Relaxed structures from a DFT study of atomic H adsorbed on Si-terminated NbSi2(10-12) precovered with 11.7 O per nm²

They can include metastable forms and reference structures, such as a clean host or a free molecule. Learned potentials proposed many of the starting structures, and made any amorphous part.

A slab (HNb27O18Si60), relaxed in rev-vdW-DF2 with the first 45 atoms held:
106
Lattice="14.3393 0 0 -4.658 10.7008 0 0 0 22.5" pbc="T T F"
Si 10.837 1.617 6
Si 6.56 2.243 6.037
Si -0.275 5.184 6
Si 9.787 5.81 6.037
Si 2.952 8.751 6
Si -1.325 9.377 6.037
Si 13.782 0.504 6.487
Si 2.67 4.071 6.487
Si 5.897 7.638 6.487
Nb 8.364 0.541 6.881
Si 4.105 1.081 6.863
Nb 11.592 4.108 6.881
Si 7.332 4.648 6.863
Nb 0.479 7.674 6.881
Si 10.559 8.215 6.863
Nb 0.284 2.986 7.313
Nb 3.511 6.553 7.313
Nb 6.738 10.12 7.313
Nb 1.702 0.082 7.744
Nb 4.929 3.648 7.744
Nb 8.156 7.215 7.744
Si 9.119 3.031 7.763
Si -1.993 6.598 7.763
Si 1.234 10.165 7.763
Si 12.238 1.901 8.138
Si 1.126 5.468 8.138
Si 4.353 9.035 8.138
Si 6.803 2.023 8.588
Si 2.526 2.649 8.626
Si 10.03 5.59 8.588
Si 5.753 6.216 8.626
Si -1.082 9.157 8.588
Si 8.981 9.783 8.626
Si 9.748 0.911 9.076
Si -1.364 4.478 9.076
Si 1.863 8.045 9.076
Nb 4.331 0.947 9.47
Si 0.071 1.487 9.451
Nb 7.558 4.514 9.47
Si 3.298 5.054 9.451
Nb 10.785 8.081 9.47
Si 6.525 8.621 9.451
Nb 10.589 3.393 9.901
Nb -0.523 6.96 9.901
Nb 2.704 10.526 9.901
Nb 11.978 0.468 10.337
Si 5.051 3.428 10.303
Nb 0.875 4.034 10.33
Si 8.272 6.99 10.303
Nb 4.093 7.608 10.34
Si -2.838 10.56 10.303
Si 8.272 2.293 10.701
Si 11.461 5.869 10.689
Si 0.392 9.422 10.705
Si 2.766 2.458 11.274
Si 5.991 6.025 11.273
Si 9.217 9.59 11.269
Si 12.798 2.929 11.37
Si 1.729 6.564 11.374
Si 4.939 10.119 11.367
Si 5.777 1.258 11.534
Si 8.989 4.814 11.542
Si -2.115 8.393 11.549
Si -0.725 5.405 11.904
Nb 0.338 1.264 12.054
Si 10.415 2.025 12.087
Nb 3.575 4.83 12.058
Nb 6.795 8.399 12.057
Si 2.566 9.159 12.092
Nb 3.382 0.168 12.332
Nb 6.61 3.732 12.337
Nb 9.837 7.298 12.333
Nb 11.186 4.56 12.933
Nb 7.971 0.992 12.954
Nb 0.062 8.13 12.973
H -0.484 6.264 13.276
O 1.659 0.193 13.522
O 4.885 3.746 13.519
O 8.122 7.32 13.525
Si -3.946 9.55 13.738
Si 3.967 2.389 13.768
O 0.392 2.842 13.838
Si 7.22 5.952 13.772
O 6.826 9.982 13.847
Si 12.878 0.23 13.94
Si 13.054 2.829 13.931
Si 1.792 3.791 13.926
O 3.646 6.402 13.864
O -0.149 9.953 13.946
Si 5.148 9.955 13.946
Si 5.548 0.577 13.966
O 7.689 2.819 13.985
Si 8.768 4.106 13.971
Si 1.978 6.417 13.951
O 10.965 6.401 13.954
Si 5.042 7.353 13.954
Si -2.389 7.758 14.014
O 12.418 4.195 14.51
O 9.148 0.598 14.554
O 1.297 7.75 14.556
O 2.775 2.777 14.833
O 1.423 5.132 14.825
O 6.031 6.331 14.843
O 9.214 9.912 14.825
O 12.533 1.566 14.855
O 4.668 8.678 14.873

A slab (HNb27O18Si60), relaxed in rev-vdW-DF2 with the first 45 atoms held:
106
Lattice="14.3393 0 0 -4.658 10.7008 0 0 0 22.5" pbc="T T F"
Si 10.837 1.617 6
Si 6.56 2.243 6.037
Si -0.275 5.184 6
Si 9.787 5.81 6.037
Si 2.952 8.751 6
Si -1.325 9.377 6.037
Si 13.782 0.504 6.487
Si 2.67 4.071 6.487
Si 5.897 7.638 6.487
Nb 8.364 0.541 6.881
Si 4.105 1.081 6.863
Nb 11.592 4.108 6.881
Si 7.332 4.648 6.863
Nb 0.479 7.674 6.881
Si 10.559 8.215 6.863
Nb 0.284 2.986 7.313
Nb 3.511 6.553 7.313
Nb 6.738 10.12 7.313
Nb 1.702 0.082 7.744
Nb 4.929 3.648 7.744
Nb 8.156 7.215 7.744
Si 9.119 3.031 7.763
Si -1.993 6.598 7.763
Si 1.234 10.165 7.763
Si 12.238 1.901 8.138
Si 1.126 5.468 8.138
Si 4.353 9.035 8.138
Si 6.803 2.023 8.588
Si 2.526 2.649 8.626
Si 10.03 5.59 8.588
Si 5.753 6.216 8.626
Si -1.082 9.157 8.588
Si 8.981 9.783 8.626
Si 9.748 0.911 9.076
Si -1.364 4.478 9.076
Si 1.863 8.045 9.076
Nb 4.331 0.947 9.47
Si 0.071 1.487 9.451
Nb 7.558 4.514 9.47
Si 3.298 5.054 9.451
Nb 10.785 8.081 9.47
Si 6.525 8.621 9.451
Nb 10.589 3.393 9.901
Nb -0.523 6.96 9.901
Nb 2.704 10.526 9.901
Si 5.05 3.426 10.301
Nb 0.872 4.045 10.338
Si 8.275 6.993 10.3
Nb 4.094 7.606 10.341
Si -2.835 10.563 10.303
Nb 11.982 0.495 10.35
Si 8.259 2.287 10.675
Si 11.504 5.862 10.703
Si 0.389 9.425 10.703
Si 2.763 2.454 11.27
Si 12.856 3.032 11.342
Si 5.989 6.023 11.27
Si 9.218 9.594 11.277
Si 1.711 6.552 11.371
Si 4.901 10.063 11.354
Si 5.774 1.244 11.546
Si 8.998 4.831 11.542
Si -2.113 8.384 11.541
Nb 0.346 1.262 12.057
Si 10.362 2.132 12.144
Nb 3.565 4.83 12.051
Si -0.683 5.598 12.086
Nb 6.801 8.394 12.055
Si 2.536 9.166 12.091
H 11.499 0.946 12.167
Nb 3.386 0.16 12.338
Nb 6.619 3.725 12.332
Nb 9.834 7.299 12.332
Nb 7.989 0.999 12.936
Nb 11.204 4.559 12.956
Nb 0.082 8.125 12.956
O 1.663 0.182 13.522
O 4.89 3.751 13.513
O 8.112 7.313 13.52
Si 3.985 2.387 13.764
O 0.382 2.827 13.85
Si 7.198 5.952 13.759
O 3.604 6.403 13.847
Si -3.903 9.522 13.781
Si 13.041 2.811 13.939
Si 1.781 3.775 13.933
Si 1.924 6.384 13.938
Si 5.005 7.345 13.936
O 6.855 9.947 13.864
Si 12.92 0.196 13.973
Si 5.538 0.539 13.981
O 7.697 2.82 13.979
Si 8.758 4.125 13.982
O 10.913 6.389 13.982
Si -2.355 7.684 13.977
O -0.2 9.951 13.986
Si 5.174 9.953 13.95
O 9.174 0.597 14.545
O 12.39 4.161 14.547
O 1.264 7.726 14.551
O 2.779 2.76 14.82
O 5.999 6.326 14.821
O 12.534 1.538 14.862
O 1.426 5.105 14.852
O 4.653 8.676 14.855
O 9.254 9.887 14.869

A slab (HNb27O18Si60), relaxed in rev-vdW-DF2 with the first 45 atoms held:
106
Lattice="14.3393 0 0 -4.658 10.7008 0 0 0 22.5" pbc="T T F"
Si 10.837 1.617 6
Si 6.56 2.243 6.037
Si -0.275 5.184 6
Si 9.787 5.81 6.037
Si 2.952 8.751 6
Si -1.325 9.377 6.037
Si 13.782 0.504 6.487
Si 2.67 4.071 6.487
Si 5.897 7.638 6.487
Nb 8.364 0.541 6.881
Si 4.105 1.081 6.863
Nb 11.592 4.108 6.881
Si 7.332 4.648 6.863
Nb 0.479 7.674 6.881
Si 10.559 8.215 6.863
Nb 0.284 2.986 7.313
Nb 3.511 6.553 7.313
Nb 6.738 10.12 7.313
Nb 1.702 0.082 7.744
Nb 4.929 3.648 7.744
Nb 8.156 7.215 7.744
Si 9.119 3.031 7.763
Si -1.993 6.598 7.763
Si 1.234 10.165 7.763
Si 12.238 1.901 8.138
Si 1.126 5.468 8.138
Si 4.353 9.035 8.138
Si 6.803 2.023 8.588
Si 2.526 2.649 8.626
Si 10.03 5.59 8.588
Si 5.753 6.216 8.626
Si -1.082 9.157 8.588
Si 8.981 9.783 8.626
Si 9.748 0.911 9.076
Si -1.364 4.478 9.076
Si 1.863 8.045 9.076
Nb 4.331 0.947 9.47
Si 0.071 1.487 9.451
Nb 7.558 4.514 9.47
Si 3.298 5.054 9.451
Nb 10.785 8.081 9.47
Si 6.525 8.621 9.451
Nb 10.589 3.393 9.901
Nb -0.523 6.96 9.901
Nb 2.704 10.526 9.901
Nb 11.981 0.479 10.344
Si 5.04 3.435 10.299
Nb 0.863 4.054 10.344
Si 8.273 6.988 10.305
Nb 4.1 7.604 10.345
Si -2.842 10.569 10.295
Si 8.275 2.3 10.702
Si 11.493 5.861 10.704
Si 0.382 9.428 10.696
Si 2.746 2.473 11.264
Si 5.981 6.01 11.282
Si 9.208 9.576 11.269
Si 4.954 10.108 11.346
Si 12.82 2.993 11.364
Si 1.714 6.558 11.365
Si 5.761 1.28 11.539
Si 8.994 4.808 11.548
Si -2.104 8.348 11.539
Nb 0.316 1.262 12.046
Nb 3.554 4.835 12.046
Si 10.454 2.041 12.084
Si -0.702 5.619 12.086
Nb 6.793 8.382 12.053
Si 2.57 9.116 12.071
Nb 3.363 0.172 12.319
Nb 6.576 3.723 12.348
Nb 9.833 7.285 12.341
Nb 8.017 0.959 12.931
Nb 11.196 4.568 12.961
Nb 0.078 8.146 12.95
O 1.638 0.147 13.468
O 4.815 3.646 13.459
O 8.104 7.297 13.529
Si 5.658 0.215 13.71
O 0.368 2.821 13.833
Si 7.202 5.932 13.775
Si -3.932 9.494 13.762
H -0.448 9.859 13.841
O 6.84 9.944 13.839
Si 12.883 0.208 13.933
Si 4.012 2.252 13.932
Si 13.031 2.813 13.938
Si 1.777 3.764 13.925
Si 1.91 6.38 13.946
O 3.589 6.395 13.877
Si 4.997 7.329 13.946
Si 5.162 9.921 13.931
O 7.671 2.774 13.962
Si 8.74 4.077 13.968
O 10.937 6.395 13.99
Si -2.333 7.698 13.955
O 9.177 0.58 14.528
O 12.374 4.155 14.553
O 1.213 7.709 14.56
O 5.052 1.31 14.842
O 12.519 1.536 14.849
O 2.745 2.772 14.839
O 1.394 5.097 14.836
O 5.991 6.302 14.823
O 9.225 9.903 14.827
O 4.656 8.662 14.868

A slab (HNb27O18Si60), relaxed in rev-vdW-DF2 with the first 45 atoms held:
106
Lattice="14.3393 0 0 -4.658 10.7008 0 0 0 22.5" pbc="T T F"
Si 10.837 1.617 6
Si 6.56 2.243 6.037
Si -0.275 5.184 6
Si 9.787 5.81 6.037
Si 2.952 8.751 6
Si -1.325 9.377 6.037
Si 13.782 0.504 6.487
Si 2.67 4.071 6.487
Si 5.897 7.638 6.487
Nb 8.364 0.541 6.881
Si 4.105 1.081 6.863
Nb 11.592 4.108 6.881
Si 7.332 4.648 6.863
Nb 0.479 7.674 6.881
Si 10.559 8.215 6.863
Nb 0.284 2.986 7.313
Nb 3.511 6.553 7.313
Nb 6.738 10.12 7.313
Nb 1.702 0.082 7.744
Nb 4.929 3.648 7.744
Nb 8.156 7.215 7.744
Si 9.119 3.031 7.763
Si -1.993 6.598 7.763
Si 1.234 10.165 7.763
Si 12.238 1.901 8.138
Si 1.126 5.468 8.138
Si 4.353 9.035 8.138
Si 6.803 2.023 8.588
Si 2.526 2.649 8.626
Si 10.03 5.59 8.588
Si 5.753 6.216 8.626
Si -1.082 9.157 8.588
Si 8.981 9.783 8.626
Si 9.748 0.911 9.076
Si -1.364 4.478 9.076
Si 1.863 8.045 9.076
Nb 4.331 0.947 9.47
Si 0.071 1.487 9.451
Nb 7.558 4.514 9.47
Si 3.298 5.054 9.451
Nb 10.785 8.081 9.47
Si 6.525 8.621 9.451
Nb 10.589 3.393 9.901
Nb -0.523 6.96 9.901
Nb 2.704 10.526 9.901
Nb 11.981 0.475 10.344
Si 5.045 3.428 10.297
Nb 0.86 4.049 10.34
Si 8.275 6.99 10.301
Nb 4.094 7.606 10.341
Si -2.834 10.562 10.307
Si 8.281 2.296 10.704
Si 11.494 5.863 10.705
Si 0.387 9.431 10.708
Si 2.739 2.457 11.236
Si 5.978 6.013 11.275
Si 9.213 9.583 11.271
Si 12.819 2.99 11.371
Si 1.703 6.556 11.368
Si 4.942 10.109 11.364
Si 8.996 4.81 11.545
Si 5.767 1.261 11.553
Si -2.121 8.363 11.551
Nb 3.547 4.827 12.042
Nb 0.326 1.258 12.051
Si 10.438 2.047 12.091
Si -0.706 5.61 12.091
Nb 6.789 8.385 12.051
Si 2.534 9.136 12.066
Nb 3.401 0.166 12.345
Nb 6.596 3.725 12.333
Nb 9.829 7.293 12.339
Nb 7.991 0.968 12.937
Nb 11.193 4.569 12.959
Nb 0.071 8.127 12.952
O 1.643 0.176 13.507
O 4.841 3.671 13.467
O 8.098 7.299 13.52
Si 3.88 2.342 13.712
O 0.347 2.832 13.849
Si 7.196 5.933 13.765
Si -3.918 9.515 13.766
O 6.832 9.943 13.846
Si 12.88 0.203 13.933
Si 5.703 0.349 13.937
Si 13.008 2.819 13.944
Si 1.744 3.78 13.937
Si 1.91 6.391 13.942
O 3.59 6.384 13.85
Si 4.994 7.327 13.929
Si 5.154 9.937 13.947
O 7.67 2.792 13.972
Si 8.745 4.088 13.972
O 10.897 6.387 13.998
Si -2.366 7.678 13.979
O -0.212 9.964 14.033
O 9.164 0.582 14.554
O 12.357 4.161 14.565
O 1.258 7.736 14.555
H 5.077 1.531 14.831
O 12.51 1.532 14.847
O 2.741 2.768 14.823
O 1.396 5.114 14.85
O 5.985 6.303 14.814
O 9.222 9.896 14.825
O 4.644 8.656 14.852

A slab (HNb27O18Si60), relaxed in rev-vdW-DF2 with the first 45 atoms held:
106
Lattice="14.3393 0 0 -4.658 10.7008 0 0 0 22.5" pbc="T T F"
Si 10.837 1.617 6
Si 6.56 2.243 6.037
Si -0.275 5.184 6
Si 9.787 5.81 6.037
Si 2.952 8.751 6
Si -1.325 9.377 6.037
Si 13.782 0.504 6.487
Si 2.67 4.071 6.487
Si 5.897 7.638 6.487
Nb 8.364 0.541 6.881
Si 4.105 1.081 6.863
Nb 11.592 4.108 6.881
Si 7.332 4.648 6.863
Nb 0.479 7.674 6.881
Si 10.559 8.215 6.863
Nb 0.284 2.986 7.313
Nb 3.511 6.553 7.313
Nb 6.738 10.12 7.313
Nb 1.702 0.082 7.744
Nb 4.929 3.648 7.744
Nb 8.156 7.215 7.744
Si 9.119 3.031 7.763
Si -1.993 6.598 7.763
Si 1.234 10.165 7.763
Si 12.238 1.901 8.138
Si 1.126 5.468 8.138
Si 4.353 9.035 8.138
Si 6.803 2.023 8.588
Si 2.526 2.649 8.626
Si 10.03 5.59 8.588
Si 5.753 6.216 8.626
Si -1.082 9.157 8.588
Si 8.981 9.783 8.626
Si 9.748 0.911 9.076
Si -1.364 4.478 9.076
Si 1.863 8.045 9.076
Nb 4.331 0.947 9.47
Si 0.071 1.487 9.451
Nb 7.558 4.514 9.47
Si 3.298 5.054 9.451
Nb 10.785 8.081 9.47
Si 6.525 8.621 9.451
Nb 10.589 3.393 9.901
Nb -0.523 6.96 9.901
Nb 2.704 10.526 9.901
Nb 11.98 0.478 10.349
Si 5.05 3.423 10.304
Nb 0.866 4.039 10.349
Si 8.277 6.983 10.298
Nb 4.097 7.609 10.339
Si -2.834 10.56 10.302
Si 8.277 2.292 10.7
Si 11.495 5.854 10.711
Si 0.39 9.425 10.705
Si 2.765 2.454 11.27
Si 5.989 6.019 11.262
Si 9.216 9.595 11.27
Si 12.805 2.99 11.377
Si 1.72 6.563 11.367
Si 4.939 10.116 11.379
Si 5.783 1.242 11.537
Si -2.105 8.386 11.54
Si 8.947 4.864 11.569
Nb 0.335 1.271 12.046
Nb 3.564 4.835 12.05
Nb 6.803 8.397 12.044
Si 10.397 2.069 12.11
Si -0.636 5.617 12.089
Si 2.541 9.171 12.085
Nb 3.385 0.16 12.338
Nb 6.594 3.733 12.341
Nb 9.836 7.307 12.328
Nb 7.972 1.005 12.956
Nb 11.153 4.577 12.985
Nb 0.096 8.132 12.964
O 1.656 0.2 13.517
O 4.893 3.741 13.519
O 8.131 7.303 13.508
Si 3.96 2.388 13.75
O 0.363 2.857 13.846
O 3.656 6.384 13.837
Si -3.909 9.537 13.761
O 6.829 9.976 13.847
Si 12.88 0.225 13.928
Si 13.023 2.842 13.929
O 7.782 2.878 13.894
Si 1.771 3.791 13.933
Si 7.428 5.845 13.91
Si 1.976 6.389 13.942
Si 5.09 7.3 13.919
Si 5.536 0.568 13.973
O 10.903 6.406 13.998
Si -2.358 7.701 13.972
Si 5.15 9.928 13.951
O -0.182 9.963 13.986
Si 8.912 4.016 14.451
O 12.368 4.189 14.55
O 1.311 7.737 14.536
O 9.124 0.556 14.568
O 12.527 1.56 14.842
O 2.763 2.763 14.813
O 6.086 6.272 14.784
O 9.224 9.913 14.815
O 1.449 5.123 14.861
O 4.706 8.622 14.853
H 9.225 3.628 15.875
